DFT results

The band of the bend of OH bonded to Si (mixed with the Si-O stretch of OH bonded to Si; motion of the slab's own bonds; the higher in wavenumber of 2 such; 4 modes per cell) at the reacting site before the step O-SiMe3* + AlCl3 → O-AlCl2* + SiMe3Cl (earlier: SiMe3(NMe2) binds at O-H and loses NMe2 as HNMe2) on SiO₂(101) (α-cristobalite, 4.9 single silanols/nm²) (lateral cell size 1.6 nm²) was studied in rev-vdW-DF2 (remark: such values missed their lab check in r2SCAN+rVV10), where its intensity-weighted mean harmonic frequency equals 977 cm-1.